Calculated properties

formula, case, functional, remark, "Hf 4f7/2 core-level binding energy (CLBE, from the surface's pre-adsorption vacuum level, aligned to one measured peak) [eV]"
"fluorinated monoclinic HfO2(-111), with 18.3 F per nm²", "surface Hf atom (bonded to 3 O and 4 F, and to O of the adsorbate; 2.2 Å below the adsorbate-free surface's top heavy atom) beside intact adsorbed dicobalt hexacarbonyl tert-butylacetylene, coverage 0.76 per nm²", HSE06 ΔSCF on r2SCAN+rVV10 geometries, "its lab check passed, but had no case like this; the surface is metastable, as it has a lower form; its calibration, in a metal, may not carry over; a bond of the surface opens; less sure, as electrons probably drifted into a level that the hole pulls down; less sure for a transition metal in a compound", 24.89